Computed values

AlSe3Si in P-31m, #162 was studied in r²SCAN+rVV10, where its density equals 4.25 g/cm3, its energy relative to competing phases equals 1 meV/atom and its cohesive energy per atom equals 4.06 eV atom⁻¹.

Within r2SCAN, A15 BiNb3 is found to have a density of 10.56 g/cm3, an energy relative to competing phases of -5 meV/atom, a cohesive energy per atom of 5.44 eV atom⁻¹ and a density of states at the Fermi level of 0.31 per eV per atom.

Zr3N4 in Fd-3m was studied in r2SCAN, where its density equals 5.74 g/cm3, its energy relative to competing phases equals 43 meV/atom and its cohesive energy per atom equals 6.94 eV atom⁻¹. When Zr3N4 (cubic (c-Zr3N4), I-43d) is measured, the density is 7.15 g/cm³.

Within r2SCAN, the niobium molybdenum nitride Nb3MoN4 in P-6m2, #187 is found to have a density of 8.39 g/cm3, an energy relative to competing phases of 25 meV/atom, a cohesive energy per atom of 6.63 eV atom⁻¹ and a density of states at the Fermi level of 0.36 per eV per atom.

CaOSeZn in R3m, #160 was studied in rev-vdW-DF2, where its density equals 4.43 g/cm3 and its energy relative to competing phases equals 46 meV/atom.

Within rev-vdW-DF2, MoS2Te2Zr in P-3m1, #164 is found to have a density of 5.88 g/cm3, an energy relative to competing phases of 12 meV/atom and a density of states at the Fermi level of 0.13 per eV per atom.

Within r²SCAN+rVV10, Pb3SbTe2 in I4/mmm is found to have a density of 8.34 g/cm3, a cohesive energy per atom of 3.14 eV atom⁻¹ and a density of states at the Fermi level of 0.355 per eV per atom.

Within rev-vdW-DF2, ZnAs2Cl2 in R-3m is found to have a density of 4.00 g/cm3 and an energy relative to competing phases of 41 meV/atom.

Within r²SCAN+rVV10, Bi2CaMgSe6Y6 in Fm-3m, #225 is found to have a density of 5.99 g/cm3, an energy relative to competing phases of 112 meV/atom, a cohesive energy per atom of 4.90 eV atom⁻¹ and a density of states at the Fermi level of 0.44 per eV per atom.

Cs5SiBiAs2 in Pnma was studied in r2SCAN, where its density equals 4.58 g/cm3, its energy relative to competing phases equals 19 meV/atom and its cohesive energy per atom equals 2.33 eV atom⁻¹.

the calcium indium oxide Ca3InO4 in Pm-3m, #221 was studied in PBEsol, where its density equals 4.48 g/cm3, its energy relative to competing phases equals 106 meV/atom and its density of states at the Fermi level equals 0.11 per eV per atom.

Cl3Mo2S4Sc in P312, #149 was studied in r²SCAN+rVV10, where its density equals 3.57 g/cm3, its energy relative to competing phases equals 14 meV/atom and its cohesive energy per atom equals 4.83 eV atom⁻¹.